yttrium mononitride (space group P6₃/mmc), electron carriers by r2SCAN + spin-orbit coupling → maximum PF/τ at 300 K 5.9 ×10¹⁰ W/(m K² s), maximum PF/τ at 600 K 16 ×10¹⁰ W/(m K² s), maximum PF/τ at 900 K 29 ×10¹⁰ W/(m K² s)
ScNi₃Ga₂ (space group P6₃/mmc) by r²SCAN → E_form -0.6 eV atom⁻¹
SrLaS2F (space group P4/nmm) by r²SCAN → Sr-projected mean phonon frequency 124 1/cm, La-projected mean phonon frequency 109 1/cm, S-projected mean phonon frequency 193 1/cm, F-projected mean phonon frequency 254 1/cm
BaCa2WN4 (space group Pmn21) by r²SCAN (remark: signs depend on the cell's orientation) → piezoelectric stress constant (e15) 0.21 C/m², piezoelectric stress constant (e24) 0.37 C/m², piezoelectric stress constant (e31) 0.54 C/m², piezoelectric stress constant (e32) 0.37 C/m², piezoelectric stress constant (e33) -0.68 C/m²
Na3Ag3W2O6F6 (space group R-3) by r²SCAN → E_form -2.2 eV atom⁻¹
La₆CrO₁₂ (space group R3̄) by r2SCAN + spin-orbit coupling (remark: The undoped crystal's own electrons and holes change the coefficient by 10 μV/K or more up to 10¹⁹ per cm³ at 900 K, and the second set's often at heavier doping and lower temperature too. Those values hang on the gap, and on giving electrons and holes the same relaxation time. r2SCAN usually makes a gap too narrow. HSE06 gives these bands a gap of 2.03 eV; The holes are so heavy that they may hop rather than move in bands, which the calculation assumes) → intrinsic electrical conductivity in the a direction divided by the relaxation time at 600 K 0.00021 ×10¹⁸ per Ω m s, intrinsic electrical conductivity in the a direction divided by the relaxation time at 900 K 0.0095 ×10¹⁸ per Ω m s, undoped electrical conductivity over relaxation time along the c axis at 600 K 0.00017 ×10¹⁸ per Ω m s, undoped electrical conductivity over relaxation time along the c axis at 900 K 0.0081 ×10¹⁸ per Ω m s
InSnF3 (space group Cm) by r2SCAN+rVV10 and r2SCAN → αh 3.21, h⁺ polaron binding energy 118 meV, hole polaron effective mass 1.6 m₀, mean LO phonon frequency ωLO 35 meV
SrAl2H2 (space group P-3m1) by HSE06 + spin-orbit coupling → intrinsic electrical conductivity in the a direction divided by the relaxation time at 300 K 24 ×10¹⁸ per Ω m s, intrinsic electrical conductivity in the a direction divided by the relaxation time at 600 K 28 ×10¹⁸ per Ω m s, intrinsic electrical conductivity in the a direction divided by the relaxation time at 900 K 33 ×10¹⁸ per Ω m s, undoped electrical conductivity over relaxation time along the c axis at 300 K 15 ×10¹⁸ per Ω m s, undoped electrical conductivity over relaxation time along the c axis at 600 K 17 ×10¹⁸ per Ω m s, undoped electrical conductivity over relaxation time along the c axis at 900 K 20 ×10¹⁸ per Ω m s
Sr2Pd3P3 (space group Immm) by HSE06 + spin-orbit coupling → intrinsic carrier density at 300 K 3.7e+21 cm⁻³, intrinsic carrier density at 600 K 3.7e+21 cm⁻³, intrinsic carrier density at 900 K 3.8e+21 cm⁻³
LaTa3O9 (space group C2/m), electrons by r2SCAN + spin-orbit coupling → thermopower at 600 K for a doping level of 1e+18 cm⁻³ -604 uV/K, thermopower at 600 K for a doping level of 1e+19 cm⁻³ -406 uV/K, thermopower at 600 K for a doping level of 1e+20 cm⁻³ -215 uV/K, thermopower at 600 K for a doping level of 1e+21 cm⁻³ -55 uV/K
La₃ONSe₂ (space group C2/m), hole transport by HSE06 + spin-orbit coupling → thermopower at 900 K for a doping level of 1e+18 cm⁻³ 769 uV/K, thermopower at 900 K for a doping level of 1e+19 cm⁻³ 570 uV/K, thermopower at 900 K for a doping level of 1e+20 cm⁻³ 373 uV/K, thermopower at 900 K for a doping level of 1e+21 cm⁻³ 183 uV/K
MgGaAlTe2Se2 (space group C2) by r2SCAN+rVV10 and r2SCAN (remark: signs depend on the cell's orientation) → piezoelectric stress constant (e34) -0.08 C/m², piezoelectric stress constant (e36) 0.02 C/m²